| compound | space group | system | functional | formation energy [eV per atom] | observed |
|---|---|---|---|---|---|
| Ba2CrO3 | Immm | - | r2SCAN | -2.56 | - |
| cubic Cl6Cs2NaRh | Fm-3m | - | PBE | -1.48 | - |
| trigonal BaKS6Ta2 | P-3 | - | r2SCAN | -1.55 | - |
| Ag3VTe4 | P-43m | - | r2SCAN | -0.20 | - |
| orthorhombic B4N5Si | Imm2 | - | PBE | -1.11 | - |
| orthorhombic aluminium fluoride | Cmmm | - | r2SCAN | -3.85 | AlF3 (R-3c): formation enthalpy -1504 kJ/mol, or -3.897 eV/atom (298 K) |
| Zn2Al2S5 | R-3m | - | r2SCAN+rVV10 | -1.01 | - |
| rhombohedral AlMgO4Sc | R3m | - | HSE06 | -3.23 | - |
| cubic CdLa3 | Pm-3m | no spin | r2SCAN | -0.16 | - |
| rhombohedral Bi3LaO2Se4 | R3m | - | HSE06+D3 | -1.26 | - |
| MnThI6 | P-31c | - | r2SCAN+U | -1.21 | - |
| rhombohedral KO8P2Sb | R-3m | - | r2SCAN | -2.08 | - |